| compound | case | method | remark | result |
|---|---|---|---|---|
| amorphous In-Ga-Zn oxide (In:Ga:Zn = 5:1:3) | O atom (bonded to 2 In, 1 Ga and 1 Zn at 1.96 to 2.53 Å), defect-free, quenched sample 4 | LAK on r2SCAN geometries | such values missed their lab check; a learned potential made the glass; the sign means little, as η is near 1 | ¹⁷O quadrupole coupling C_Q (eQV_zz/h) 2.60 MHz |
| amorphous 2:2:1 indium-gallium-zinc oxide | O atom (bonded to 1 In, 1 Ga and 1 Zn at 1.85 to 2.05 Å), quenched, defect-free, sample ID 6 | LAK on r2SCAN geometries | such values missed their lab check; a learned potential made the glass | ¹⁷O quadrupole coupling C_Q (eQV_zz/h) 4.90 MHz |
| low-density amorphous InGaZnO4 (5.24 g/cm³) | O atom (bonded to 1 In and 2 Ga at 1.84 to 2.11 Å) (the higher in coupling of 2 such), quenched, defect-free, sample ID 1 | LAK on r2SCAN geometries | such values missed their lab check; a learned potential made the glass | ¹⁷O quadrupole coupling C_Q (eQV_zz/h) 4.76 MHz |
| amorphous In-Ga-Zn oxide (In:Ga:Zn = 2:1:1) | O atom (bonded to 2 In and 1 Ga; 3.73 Å from the defect) at interstitial H (charge -1; as a hydroxyl; nearest metals Zn at 2.5 Å, Zn at 2.6 Å, Ga at 2.7 Å, In at 2.8 Å and Ga at 3.0 Å) | r2SCAN meta-GGA | such values missed their lab check; a learned potential made the glass; the structure isn't a minimum in HSE06; metals trap two of the electrons, and in HSE06 such forms are almost never as stable as charge +1; includes a lasting rearrangement of the glass | ¹⁷O quadrupole coupling C_Q (eQV_zz/h) -4.21 MHz; electric field gradient asymmetry parameter 0.87 |
| amorphous In-Ga-Zn oxide (In:Ga:Zn = 1:3:2) | O atom (bonded to 1 In, 1 Ga and 1 Zn at 1.79 to 2.12 Å), defect-free, quenched sample 5 | r2SCAN with semicore states | such values missed their lab check; a learned potential made the glass | ¹⁷O quadrupole coupling C_Q (eQV_zz/h) 5.71 MHz |
| amorphous 1:1:4 indium-gallium-zinc oxide | O atom (bonded to 1 Ga and 3 Zn; 2.76 Å from the defect) at interstitial H (charge -1; as H on metal; nearest metals Zn at 1.7 Å, Zn at 1.8 Å, Zn at 2.4 Å, Zn at 2.6 Å and Zn at 2.6 Å) | r2SCAN meta-GGA | such values missed their lab check; a learned potential made the glass; usually not the lowest form at this charge | ¹⁷O quadrupole coupling C_Q (eQV_zz/h) 2.41 MHz; electric field gradient asymmetry parameter 0.45 |
| gallium zinc oxide (amorphous, 1 Ga per 5 Zn) | O atom (bonded to 1 Ga and 3 Zn; 2.89 Å from the defect) at an O vacancy holding one H (charge -1; as H on metal; the missing O was bonded to 4 Zn; nearest metals Zn at 1.7 Å, Zn at 2.1 Å, Zn at 2.2 Å, Zn at 2.7 Å and Ga at 3.1 Å) | r2SCAN meta-GGA | such values missed their lab check; a learned potential made the glass; it may ionize in a larger cell; metals trap two of the electrons, and in HSE06 such forms are almost never as stable as charge +1; the sign means little, as η is near 1 | ¹⁷O quadrupole coupling C_Q (eQV_zz/h) 2.50 MHz; electric field gradient asymmetry parameter 0.94 |
| amorphous In-Ga-Zn oxide (In:Ga:Zn = 4:2:3) | O atom (bonded to 3 In at 2.09 to 2.15 Å) (the higher in coupling of 2 such), defect-free, quenched sample 3 | HSE06 on r2SCAN geometries | such values missed their lab check; a learned potential made the glass | ¹⁷O quadrupole coupling C_Q (eQV_zz/h) 5.81 MHz |
| amorphous 4:1:1 indium-gallium-zinc oxide | O atom (bonded to 3 In and 1 Zn; 3.02 Å from the defect) at an O vacancy holding one H (charge +1; as H on metal; the missing O was bonded to 3 In and 1 Ga; nearest metals In at 2.2 Å, In at 2.3 Å, Zn at 2.8 Å, In at 2.8 Å and Ga at 3.3 Å) | HSE06 on r2SCAN geometries | such values missed their lab check; a learned potential made the glass | ¹⁷O quadrupole coupling C_Q (eQV_zz/h) 3.22 MHz |
| amorphous 1:1:2 indium-gallium-zinc oxide | O atom (bonded to 2 In and 2 Zn; 2.50 Å from the defect) at interstitial H (charge -1; as H on metal; nearest metals Zn at 1.7 Å, In at 2.1 Å, Zn at 2.3 Å, Ga at 2.6 Å and In at 3.2 Å) | r2SCAN meta-GGA | such values missed their lab check; a learned potential made the glass; usually not the lowest form at this charge | ¹⁷O quadrupole coupling C_Q (eQV_zz/h) -2.10 MHz; electric field gradient asymmetry parameter 0.37 |
| indium zinc oxide (amorphous, 1 In per 3 Zn) | O atom (bonded to 4 Zn; 3.08 Å from the defect) at interstitial H (charge -1; as H on metal; nearest metals Zn at 1.6 Å, Zn at 1.9 Å, In at 2.9 Å, Zn at 3.0 Å and Zn at 3.0 Å) | HSE06 on r2SCAN geometries | such values missed their lab check; a learned potential made the glass; usually not the lowest form at this charge; the sign means little, as η is near 1 | ¹⁷O quadrupole coupling C_Q (eQV_zz/h) -2.35 MHz |
| amorphous In-Ga-Zn oxide (In:Ga:Zn = 10:1:1) | O atom (bonded to 3 In and 1 Zn; 3.09 Å from the defect) at interstitial H (charge -1; as a hydroxyl; nearest metals Zn at 2.5 Å, In at 2.6 Å, In at 2.7 Å, In at 3.4 Å and In at 3.6 Å) | r2SCAN meta-GGA | such values missed their lab check; a learned potential made the glass; it may ionize in a larger cell; metals trap two of the electrons, and in HSE06 such forms are almost never as stable as charge +1; includes a lasting rearrangement of the glass | ¹⁷O quadrupole coupling C_Q (eQV_zz/h) -2.97 MHz; electric field gradient asymmetry parameter 0.75 |
| amorphous 3:1:2 indium-gallium-zinc oxide | O atom (bonded to 3 In and 1 Zn at 1.88 to 2.28 Å), quenched, defect-free, sample ID 6 | r2SCAN meta-GGA | such values missed their lab check; a learned potential made the glass | ¹⁷O quadrupole coupling C_Q (eQV_zz/h) -2.84 MHz; electric field gradient asymmetry parameter 0.59 |
| amorphous 3:1:1 indium-gallium-zinc oxide | O atom (bonded to 3 In at 2.10 to 2.14 Å) (the higher in coupling of 2 such), quenched, defect-free, sample ID 3 | r2SCAN with semicore states | such values missed their lab check; a learned potential made the glass | ¹⁷O quadrupole coupling C_Q (eQV_zz/h) 5.08 MHz |
| amorphous 2:1:2 indium-gallium-zinc oxide | O atom (bonded to 2 In and 1 Ga; 2.79 Å from the defect) at an O vacancy (charge 0; the missing O was bonded to 1 In and 3 Zn; nearest metals Zn at 1.5 Å, Zn at 1.6 Å, In at 2.0 Å, Zn at 3.1 Å and Ga at 3.6 Å) | LAK on r2SCAN geometries | such values missed their lab check; a learned potential made the glass | ¹⁷O quadrupole coupling C_Q (eQV_zz/h) 5.15 MHz |
| amorphous 5:1:6 indium-gallium-zinc oxide | O atom (bonded to 4 Zn; 3.29 Å from the defect) at an O vacancy holding one H (charge +1; as H on metal; the missing O was bonded to 1 In, 1 Ga and 1 Zn; nearest metals Ga at 1.8 Å, Zn at 2.0 Å, In at 2.5 Å, Zn at 3.3 Å and In at 3.8 Å) | LAK on r2SCAN geometries | such values missed their lab check; a learned potential made the glass | ¹⁷O quadrupole coupling C_Q (eQV_zz/h) 2.26 MHz |
| amorphous In-Ga oxide (In:Ga = 1:2) | O atom (bonded to 2 In and 2 Ga at 2.02 to 2.33 Å), defect-free, quenched sample 1 | r2SCAN with semicore states | such values missed their lab check; a learned potential made the glass; the sign means little, as η is near 1 | ¹⁷O quadrupole coupling C_Q (eQV_zz/h) 2.52 MHz |
| amorphous form of Ga2O3 | O atom (bonded to 3 Ga; 1.80 Å from the defect) at interstitial H (charge -1; as a hydroxyl; nearest metals Ga at 2.4 Å, Ga at 2.6 Å, Ga at 2.7 Å, Ga at 2.8 Å and Ga at 2.9 Å) | HSE06 on r2SCAN geometries | such values missed their lab check; a learned potential made the glass; metals trap two of the electrons, and in HSE06 such forms are almost never as stable as charge +1; includes a lasting rearrangement of the glass; the sign means little, as η is near 1 | ¹⁷O quadrupole coupling C_Q (eQV_zz/h) -4.82 MHz |
| indium gallium oxide (amorphous, 3 In per 1 Ga) | O atom (bonded to 4 In; 3.61 Å from the defect) at an O vacancy (charge +2; the missing O was bonded to 4 In; nearest metals In at 2.0 Å, In at 2.2 Å, In at 2.3 Å, In at 3.0 Å and Ga at 3.2 Å) | HSE06 on r2SCAN geometries | such values missed their lab check; a learned potential made the glass | ¹⁷O quadrupole coupling C_Q (eQV_zz/h) 1.76 MHz |
| gallium zinc oxide (amorphous, 5 Ga per 1 Zn) | O atom (bonded to 3 Ga at 1.84 to 2.02 Å), quenched, defect-free, sample ID 1 | r2SCAN meta-GGA | such values missed their lab check; a learned potential made the glass | ¹⁷O quadrupole coupling C_Q (eQV_zz/h) -5.33 MHz; electric field gradient asymmetry parameter 0.83 |
| amorphous 2:1:3 indium-gallium-zinc oxide | O atom (bonded to 1 In, 1 Ga and 1 Zn; 3.46 Å from the defect) at interstitial H (charge -1; as H on metal; nearest metals Zn at 1.6 Å, Zn at 1.7 Å, In at 2.9 Å, In at 3.1 Å and Zn at 3.3 Å) | HSE06 on r2SCAN geometries | such values missed their lab check; a learned potential made the glass; usually not the lowest form at this charge | ¹⁷O quadrupole coupling C_Q (eQV_zz/h) 4.37 MHz |
| amorphous In-Zn oxide (In:Zn = 1:2) | O atom (bonded to 1 In and 3 Zn at 1.96 to 2.15 Å), defect-free, quenched sample 1 | LAK on r2SCAN geometries | such values missed their lab check; a learned potential made the glass | ¹⁷O quadrupole coupling C_Q (eQV_zz/h) -1.16 MHz |
| amorphous In-Ga-Zn oxide (In:Ga:Zn = 1:2:1) | O atom (neighbours Ga at 1.88 Å (which has 4 O), Zn at 2.03 Å (4 O), Zn at 2.05 Å (4 O); 3.58 Å from the defect) at an O vacancy (charge +2; the missing O was bonded to 1 In and 2 Ga; nearest metals In at 1.8 Å, Ga at 2.1 Å, Ga at 2.9 Å, Zn at 3.2 Å and Ga at 3.3 Å) | HSE06 on r2SCAN geometries | such values missed their lab check; a learned potential made the glass | ¹⁷O quadrupole coupling C_Q (eQV_zz/h) -2.65 MHz; electric field gradient asymmetry parameter 0.76 |
| gallium zinc oxide (amorphous, 1 Ga per 1 Zn) | O atom (bonded to 1 Ga and 2 Zn; 3.43 Å from the defect) at interstitial H (charge -1; as H on metal; nearest metals Ga at 1.6 Å, Ga at 2.2 Å, Ga at 3.0 Å, Zn at 3.1 Å and Zn at 3.3 Å) | LAK on r2SCAN geometries | such values missed their lab check; a learned potential made the glass; usually not the lowest form at this charge | ¹⁷O quadrupole coupling C_Q (eQV_zz/h) 4.71 MHz |